DFT results

ordered Mg0.2Hg0.4Cd0.4Te (I-4m2) by strained cells' stresses (r2SCAN+rVV10) → longitudinal modulus, as AMSET was given it 60 GPa
BiIrSe (P213) by strained cells' stresses (r2SCAN+rVV10) → longitudinal modulus, as AMSET was given it 239 GPa